Computed values

r2SCAN+rVV10 gives orthorhombic antipolar HfO₂ (space group No. 61, Pbca) containing lanthanum on 6.25% and tantalum on 6.25% of its cation sites (clamped to the polar phase's (001) plane at +2% biaxial strain, in its own lowest orientation, one quasi-random Hf28La2Ta2O64 cell) (remark: not checked against measurements) a smallest pseudocubic lattice constant of 4.950 Å, a pseudocubic lattice parameter b_pc, with a_pc ≤ b_pc ≤ c_pc of 5.159 Å and a longest pseudocubic axis of 5.360 Å. GGA-PBEsol gives tetragonal (P42/nmc) HfO2 with Lu on 6.25% of the cation sites and compensating vacancies on 1.56% of the O sites (clamped to the polar phase's (111) plane at 0% biaxial strain, in its own lowest orientation, one quasi-random Hf30Lu2O63 cell) (remark: not checked against measurements) a smallest pseudocubic lattice constant of 5.063 Å, a pseudocubic lattice parameter b_pc, with a_pc ≤ b_pc ≤ c_pc of 5.070 Å and a longest pseudocubic axis of 5.155 Å. r2SCAN+rVV10 predicts that Y-doped tetragonal (P42/nmc) HfO₂ with Y on 12.5% of cation sites and compensating vacancies on 3.12% of O sites (clamped to the polar phase's (001) plane at +2% biaxial strain, in its own lowest orientation, one quasi-random Hf28Y4O62 cell) (remark: not checked against measurements; the tetragonal cell is distorted, and is tetragonal only on average) has a smallest pseudocubic lattice constant of 5.074 Å, a pseudocubic lattice parameter b_pc, with a_pc ≤ b_pc ≤ c_pc of 5.158 Å and a longest pseudocubic axis of 5.349 Å. HSE06 hybrid DFT predicts that HfO₂:Mg,Mo (3.12 and 3.12 cat%, respectively) in the monoclinic P21/c phase (stress-free, one quasi-random Hf30MgMoO64 cell) (remark: not checked against measurements) has a smallest pseudocubic lattice constant of 5.119 Å, a pseudocubic lattice parameter b_pc, with a_pc ≤ b_pc ≤ c_pc of 5.161 Å and a longest pseudocubic axis of 5.301 Å. DFT-LDA predicts that Ca-doped antipolar orthorhombic Pbca HfO₂ with 6.25% Ca on the cation sites and 3.12% charge-compensating O vacancies on the O sites (clamped to the polar phase's (111) plane at 0% biaxial strain, in its own lowest orientation, one quasi-random Hf30Ca2O62 cell) (remark: not checked against measurements) has a smallest pseudocubic lattice constant of 4.958 Å, a pseudocubic lattice parameter b_pc, with a_pc ≤ b_pc ≤ c_pc of 5.042 Å and a longest pseudocubic axis of 5.194 Å. r2SCAN meta-GGA predicts that orthorhombic antipolar HfO₂ (space group No. 61, Pbca) containing strontium on 3.12% and tungsten on 3.12% of its cation sites (stress-free, one quasi-random Hf30SrWO64 cell) (remark: not checked against measurements) has a smallest pseudocubic lattice constant of 5.020 Å, a pseudocubic lattice parameter b_pc, with a_pc ≤ b_pc ≤ c_pc of 5.078 Å and a longest pseudocubic axis of 5.237 Å. r2SCAN meta-GGA predicts that La-doped antipolar orthorhombic Pbca Hf₀.₅Zr₀.₅O₂ with 12.5% La on the cation sites and 3.12% charge-compensating O vacancies on the O sites (clamped to the polar phase's (111) plane at +2% biaxial strain, in its own lowest orientation, one quasi-random Hf14Zr14La4O62 cell) (remark: not checked against measurements) has a smallest pseudocubic lattice constant of 5.143 Å, a pseudocubic lattice parameter b_pc, with a_pc ≤ b_pc ≤ c_pc of 5.214 Å and a longest pseudocubic axis of 5.333 Å. DFT-LDA gives orthorhombic antipolar Hf₀.₅Zr₀.₅O₂ (space group No. 61, Pbca) containing yttrium on 6.25% and tantalum on 6.25% of its cation sites (clamped to the polar phase's (001) plane at -2% biaxial strain, in its own lowest orientation, one quasi-random Hf14Zr14Y2Ta2O64 cell) (remark: not checked against measurements) a smallest pseudocubic lattice constant of 4.907 Å, a pseudocubic lattice parameter b_pc, with a_pc ≤ b_pc ≤ c_pc of 5.098 Å and a longest pseudocubic axis of 5.202 Å. r2SCAN meta-GGA predicts that Sc/P co-doped tetragonal HfO₂ (P42/nmc) with 3.12% Sc and 3.12% P on the cation sites (stress-free, one quasi-random Hf30ScPO64 cell) (remark: not checked against measurements) has a smallest pseudocubic lattice constant of 5.059 Å, a pseudocubic lattice parameter b_pc, with a_pc ≤ b_pc ≤ c_pc of 5.062 Å and a longest pseudocubic axis of 5.196 Å. DFT-LDA predicts that polar orthorhombic (Pca21) Hf0.5Zr0.5O2 with Er on 6.25% of the cation sites and compensating vacancies on 1.56% of the O sites (clamped to the polar phase's (111) plane at 0% biaxial strain, in its own lowest orientation, one quasi-random Hf15Zr15Er2O63 cell) (remark: not checked against measurements) has a smallest pseudocubic lattice constant of 5.013 Å, a pseudocubic lattice parameter b_pc, with a_pc ≤ b_pc ≤ c_pc of 5.047 Å and a longest pseudocubic axis of 5.200 Å. HSE06 hybrid DFT predicts that monoclinic (P21/c) ZrO2 with Mg on 6.25% of the cation sites and Nb on 12.5% of the cation sites (stress-free, one quasi-random Zr26Nb4Mg2O64 cell) (remark: not checked against measurements) has a smallest pseudocubic lattice constant of 5.115 Å, a pseudocubic lattice parameter b_pc, with a_pc ≤ b_pc ≤ c_pc of 5.170 Å and a longest pseudocubic axis of 5.299 Å. DFT-LDA gives antipolar Pbca ZrO₂ co-doped with 3.12% La on the cation sublattice and 1.56% Cl on the anion sublattice (stress-free, one quasi-random Zr31LaO63Cl cell) (remark: not checked against measurements) a smallest pseudocubic lattice constant of 5.015 Å, a pseudocubic lattice parameter b_pc, with a_pc ≤ b_pc ≤ c_pc of 5.061 Å and a longest pseudocubic axis of 5.241 Å. r2SCAN+rVV10 predicts that polar orthorhombic ZrO₂ (space group Pca2₁) (clamped to the polar phase's (101) plane at -3% biaxial strain, in its own lowest orientation) (remark: not checked against measurements) has a smallest pseudocubic lattice constant of 4.909 Å, a pseudocubic lattice parameter b_pc, with a_pc ≤ b_pc ≤ c_pc of 5.075 Å and a longest pseudocubic axis of 5.271 Å. r2SCAN meta-GGA predicts that tetragonal (P42/nmc) HfO2 with Sr on 6.25% of the cation sites and Mo on 6.25% of the cation sites (stress-free, one quasi-random Hf28Sr2Mo2O64 cell) (remark: not checked against measurements; the tetragonal cell is distorted, and is tetragonal only on average) has a smallest pseudocubic lattice constant of 5.104 Å, a pseudocubic lattice parameter b_pc, with a_pc ≤ b_pc ≤ c_pc of 5.136 Å and a longest pseudocubic axis of 5.195 Å. GGA-PBEsol predicts that vacancy-compensated antipolar Pbca-HfO₂ (12.5 cation% Gd, 6.25 cation% Si, 3.12% of O sites vacant) (stress-free, one quasi-random Hf26Gd4Si2O62 cell) (remark: not checked against measurements) has a smallest pseudocubic lattice constant of 5.035 Å, a pseudocubic lattice parameter b_pc, with a_pc ≤ b_pc ≤ c_pc of 5.063 Å and a longest pseudocubic axis of 5.269 Å. r2SCAN+rVV10 predicts that antipolar orthorhombic (Pbca) ZrO2 with Ag on 6.25% of the cation sites and compensating vacancies on 4.69% of the O sites (stress-free, one quasi-random Zr30Ag2O61 cell) (remark: not checked against measurements) has a smallest pseudocubic lattice constant of 5.022 Å, a pseudocubic lattice parameter b_pc, with a_pc ≤ b_pc ≤ c_pc of 5.131 Å and a longest pseudocubic axis of 5.257 Å. GGA-PBEsol gives the P21/c monoclinic phase of ZrO₂ with Sc dopants at 12.5% of cation sites and charge-neutralizing O vacancies at 3.12% of sites (clamped to the polar phase's (001) plane at +2% biaxial strain, in its own lowest orientation, one quasi-random Zr28Sc4O62 cell) (remark: not checked against measurements) a smallest pseudocubic lattice constant of 5.154 Å, a pseudocubic lattice parameter b_pc, with a_pc ≤ b_pc ≤ c_pc of 5.154 Å and a longest pseudocubic axis of 5.323 Å. DFT-LDA gives Hf₀.₅Zr₀.₅O₂ in the monoclinic P21/c phase, Al substituting on 6.25% of cation sites and F on 3.12% of anion sites (stress-free, one quasi-random Hf15Zr15Al2O62F2 cell) (remark: not checked against measurements) a smallest pseudocubic lattice constant of 5.059 Å, a pseudocubic lattice parameter b_pc, with a_pc ≤ b_pc ≤ c_pc of 5.117 Å and a longest pseudocubic axis of 5.248 Å. GGA-PBEsol predicts that Sr-doped antipolar orthorhombic Pbca Hf₀.₅Zr₀.₅O₂ with 6.25% Sr on the cation sites and 3.12% charge-compensating O vacancies on the O sites (clamped to the polar phase's (111) plane at -2% biaxial strain, in its own lowest orientation, one quasi-random Hf15Zr15Sr2O62 cell) (remark: not checked against measurements) has a smallest pseudocubic lattice constant of 4.991 Å, a pseudocubic lattice parameter b_pc, with a_pc ≤ b_pc ≤ c_pc of 5.086 Å and a longest pseudocubic axis of 5.229 Å. DFT-LDA gives Y-doped antipolar orthorhombic Pbca ZrO₂ with 12.5% Y on the cation sites and 3.12% charge-compensating O vacancies on the O sites (clamped to the polar phase's (001) plane at +2% biaxial strain, in its own lowest orientation, one quasi-random Zr28Y4O62 cell) (remark: not checked against measurements) a smallest pseudocubic lattice constant of 4.962 Å, a pseudocubic lattice parameter b_pc, with a_pc ≤ b_pc ≤ c_pc of 5.157 Å and a longest pseudocubic axis of 5.324 Å. DFT-LDA gives polar orthorhombic (Pca21) HfO2 with Be on 3.12% of the cation sites and compensating vacancies on 1.56% of the O sites (clamped to the polar phase's (111) plane at 0% biaxial strain, in its own lowest orientation, one quasi-random Hf31BeO63 cell) (remark: not checked against measurements) a smallest pseudocubic lattice constant of 4.978 Å, a pseudocubic lattice parameter b_pc, with a_pc ≤ b_pc ≤ c_pc of 4.989 Å and a longest pseudocubic axis of 5.189 Å. DFT-LDA predicts that Sn-substituted Pca2₁ HfO₂, 6.25% of cation sites (clamped to the polar phase's (111) plane at 0% biaxial strain, in its own lowest orientation, one quasi-random Hf30Sn2O64 cell) (remark: not checked against measurements) has a smallest pseudocubic lattice constant of 4.974 Å, a pseudocubic lattice parameter b_pc, with a_pc ≤ b_pc ≤ c_pc of 4.998 Å and a longest pseudocubic axis of 5.188 Å. r2SCAN meta-GGA gives the polar Pca2₁ phase of Hf₀.₅Zr₀.₅O₂ with 12.5 cat.% Y and compensating vacancies on 3.12% of O sites (clamped to the polar phase's (111) plane at +2% biaxial strain, in its own lowest orientation, one quasi-random Hf14Zr14Y4O62 cell) (remark: not checked against measurements; the best-oriented polar phase is strongly distorted) a smallest pseudocubic lattice constant of 5.137 Å, a pseudocubic lattice parameter b_pc, with a_pc ≤ b_pc ≤ c_pc of 5.164 Å and a longest pseudocubic axis of 5.296 Å. DFT-LDA gives Y-doped antipolar orthorhombic Pbca HfO₂ with 6.25% Y on the cation sites and 1.56% charge-compensating O vacancies on the O sites (clamped to the polar phase's (111) plane at 0% biaxial strain, in its own lowest orientation, one quasi-random Hf30Y2O63 cell) (remark: not checked against measurements) a smallest pseudocubic lattice constant of 4.996 Å, a pseudocubic lattice parameter b_pc, with a_pc ≤ b_pc ≤ c_pc of 5.024 Å and a longest pseudocubic axis of 5.180 Å.